Computed values

Within B2GP-PLYP-D3(BJ)//ωB97X-D3(BJ), the gas-phase dissociation AlMe3(PMe3) → AlMe3 + PMe3 (remark: not checked against measurements) is found to have a D_0 of 0.96 eV.
the gas-phase dissociation GeH3(NEtMe) → GeH3 + NEtMe was studied in B2GP-PLYP-D3(BJ)//ωB97X-D3(BJ) (remark: not checked against measurements), where its D_0 equals 3.03 eV.
Within ωB97M-V//ωB97X-D3(BJ), the gas-phase fragmentation of Sb(SiH$_3$) into atomic antimony and SiH$_3$ (remark: not checked against measurements) is found to have a D_0 of 2.25 eV.
Within PBE0-D3(BJ)//ωB97X-D3(BJ), RuH$_2$F → RuHF + H (gas phase) (remark: not checked against measurements; a species has a lower, rearranged form; a ground state's spin is unsure) is found to have a D_0 of 2.27 eV.
the gas-phase dissociation SiF3(OPh) → SiF3 + OPh was studied in B2GP-PLYP-D3(BJ)//ωB97X-D3(BJ) (remark: not checked against measurements; spin-contaminated), where its D_0 equals 4.72 eV.
Ca(OH)$_2$ → Ca(OH) + OH (gas phase) was studied in CCSD(T)//ωB97X-D3(BJ) (remark: not checked against measurements), where its D_0 equals 4.77 eV.
the gas-phase dissociation OsOCl → OsO + Cl was studied in ωB97M-V//ωB97X-D3(BJ) (remark: not checked against measurements; a ground state's spin is unsure; spin-contaminated; lacks the spin-orbit correction), where its D_0 equals 4.49 eV.
Within ωB97M-V//ωB97X-D3(BJ), the gas-phase dissociation SeMe(NHMe) → SeMe + NHMe (remark: not checked against measurements) is found to have a D_0 of 2.18 eV.
Within r²SCAN-D4//ωB97X-D3(BJ), the gas-phase dissociation Si(CH2Ph)F3 → Si(CH2Ph)F2 + F (remark: not checked against measurements) is found to have a D_0 of 6.84 eV.
the gas-phase dissociation SnMeBr3 → SnBr3 + CH3 was studied in PBE0-D3(BJ)//ωB97X-D3(BJ) (remark: not checked against measurements), where its D_0 equals 2.67 eV.
PO$_2$Br → POBr + O (gas phase) was studied in ωB97M-V//ωB97X-D3(BJ) (remark: not checked against measurements), where its D_0 equals 4.82 eV.
CHCl$_2$I → CHClI + Cl (gas phase) was studied in r²SCAN-D4//ωB97X-D3(BJ) (remark: not checked against measurements), where its D_0 equals 2.96 eV.
Within r²SCAN-D4//ωB97X-D3(BJ), the gas-phase dissociation SnH3Me → SnH2Me + H (remark: not checked against measurements) is found to have a D_0 of 3.12 eV.
Within CCSD(T)//ωB97X-D3(BJ), the gas-phase dissociation BMe2(OSiH3) → BMe(OSiH3) + CH3 (remark: not checked against measurements) is found to have a D_0 of 4.33 eV.
the gas-phase dissociation YF → Y + F was studied in CCSD(T)//ωB97X-D3(BJ) (remark: not checked against measurements; an atom's spin-orbit lowering may be too small), where its D_0 equals 7.00 eV.
Within CCSD(T)//ωB97X-D3(BJ), the gas-phase dissociation PdMe → Pd + CH3 (remark: not checked against measurements) is found to have a D_0 of 1.90 eV.